Computed values

HSE06 run on Ti₅Ni₇ [P-3m1], copper substituting for nickel (12-fold site), substitution level 1/21 (remark: doubtful: it includes the strain energy of another functional's geometry) finished: substitution energy = 0.61 eV